Calculated properties

Zn(C2H5)2F adsorbed on the Ru (0001) facet by rev-vdW-DF2 (remark: this method missed its lab check; some starts fell apart, so it may be short-lived) => formation energy referenced to solid Zn and gas-phase CH4, HF and H2 1.57 eV